{"formula": "(100) Cu1 Hf1 Pt2 surface", "sg": "Pmmn", "case": "9.1 Å film", "xc": "PBEsol", "calculated band gap Eg [eV]": 0.00}
{"formula": "Bi2 Cs3 K2 Li1", "sg": "R-3m", "xc": "TPSS", "calculated band gap Eg [eV]": 0.61}
{"formula": "Zr3W3N4", "sg": "C2", "xc": "HSE12s", "calculated band gap Eg [eV]": 0.00}
{"formula": "Al3GaSb4", "sg": "P-43m", "xc": "GW (G₀W₀@PBEsol)", "calculated band gap Eg [eV]": 0.98}